First-principles data

| compound | symmetry | case | functional | remark | result |
|---|---|---|---|---|---|
| Li2CdSiS4 | I-4 | - | DFT (PBEsol) | - | θ_D from the mean sound velocity 301.3 K |
| Sc4AsSb2Bi | P2/m | neutral Sb vacancy (site 2 of 2), 32-atom cell | r2SCAN meta-GGA | - | mean radial displacement of the defect's first coordination shell (positive outward) -0.010 Å; greatest distance moved by any host atom 0.041 Å |
| Zr3GeO8 | I-42m | Li-on-Zr substitution (Li_Zr) (8-fold site), 1 in 6 | HSE06 hybrid DFT | - | calculated widest DOS gap near the Fermi level E_F 3.700 eV; calculated energy gap between occupied and unoccupied states 0.218 eV; net μ_spin per cell 3 μ_B; largest local spin magnetic moment μ_spin 0.598 μ_B |
| NbPd2 | I4/mmm | (110) facet, 11.8 Å film | HSEsol | doubtful: it includes the strain energy of another functional's geometry | surface energy 2.09 J/m^2 |
| Co4Ni | Immm | (010) facet, 5.2 Å film | r2SCAN meta-GGA | - | work function Φ 4.52 eV |
| NiPS | P21/c | (010) facet, 5.5 Å film | r2SCAN meta-GGA | - | mean NN distance 2.144 Å; extent of the slab's atomic coordinates along the surface normal 4.153 Å; shortest interatomic distance 2.098 Å |
| VPt3S3Se5 | Cm | 2D sheet, 1 layer | DFT (PBEsol) | - | net magnetization 0.08 μB/atom |
| Be2Hg8Se6TeS3 | C2 | - | PET-OMAD-S (machine-learned potential) | - | highest Gamma-point phonon wavenumber of the calculated cell 483.2 cm⁻¹; enthalpy of mixing ΔH_mix from the Imm2 end members BeHg4Se3Te2 and BeHg4Se3S2 6.233 meV atom⁻¹ |
| Na4GaI5 | C2/m | (100) surface, 19.7 Å film | MS1 | - | calculated band gap 3.31 eV |
| Pd6ZnSi | I4/mmm | - | r2SCAN+rVV10 | doubtful: it includes the strain energy of another functional's geometry | enthalpy of formation -0.41 eV/atom |
| Cs2RbScF6 | Fm-3m | (110) facet, 9.9 Å film | HSE06 hybrid DFT | - | mean NN distance 2.292 Å; extent of the slab's atomic coordinates along the surface normal 9.078 Å; shortest interatomic distance 1.975 Å |
| ScIn2AlN4 | Pm | - | r2SCANh | - | calculated band gap 2.27 eV |
| ScRhPtSn | I-4m2 | (100) surface, 6.3 Å film | DFT (PBEsol) | - | work function Φ 4.03 eV |
| Nb5V | C2/m | (110) facet, 6.1 Å film | HISS+SOC | - | calculated band gap 0.00 eV |
| PdPtOCl2 | C2/c | - | BLYP | doubtful: it includes the strain energy of another functional's geometry | enthalpy of mixing ΔH_mix from the I41/amd end members Pd2OCl2 and Pt2OCl2 -6.127 meV atom⁻¹ |
| Cu4Zn2Sn2SeS7 | P1 | close pair | HSE06 hybrid DFT | - | shortest Se–Se distance 3.753 Å |
| NiV2Se6 | C2/m | Ti-on-vanadium substitution (Ti_V), 1 in 6 | r2SCAN+D3(BJ) | - | ΔE_sub -1.05 eV |
| Zr2Ni4GaSb | P-3m1 | neutral Sb vacancy (V_Sb), 32-atom cell | MS1 | - | density of electronic states g(E) within roughly 0.4 eV on either side of the Fermi level 0.552 states/eV per atom |
| Ta2VO6 | P42/mnm | Ag-on-Ta substitution (Ag_Ta), 1 in 8 | HSE06 hybrid DFT | not the ground state; doubtful | calculated energy gap between occupied and unoccupied states 0.000 eV |
| antiperovskite PdCu3N | - | - | DFT (PBEsol) | - | density of electronic states g(E) within roughly 0.4 eV on either side of the Fermi level 0.130 states/eV per atom |
| YPd6Ga4 | P-6m2 | Cd-on-Ga substitution (Cd_Ga) (9-fold site), 1 in 12 | r2SCAN meta-GGA | - | density of electronic states g(E) within roughly 0.4 eV on either side of the Fermi level 0.382 states/eV per atom |
| Cr5MnSi2 | P-4m2 | neutral Mn vacancy (V_Mn), 32-atom cell | DFT-LDA | - | density of electronic states g(E) within roughly 0.4 eV on either side of the Fermi level 0.784 states/eV per atom |
| TiIrP | Pnma | - | PBEsol+U | - | density of electronic states g(E) within roughly 0.4 eV on either side of the Fermi level 0.334 states/eV per atom |
| Ta2MoVS8 | Pmm2 | - | r2SCAN meta-GGA | - | density of electronic states g(E) within roughly 0.4 eV on either side of the Fermi level 0.316 states/eV per atom; spin polarisation of the electronic states near the Fermi level -12.17 %; largest local spin magnetic moment μ_spin 1.366 μ_B |